With PBEsol, we obtain for rock-salt TiN [Fm-3m] a near-Fermi-level density of states (DOS, window half-width ≈ 0.2 eV) of 0.420 states/eV per atom and an average Fermi velocity of 7.108 10⁵ m/s.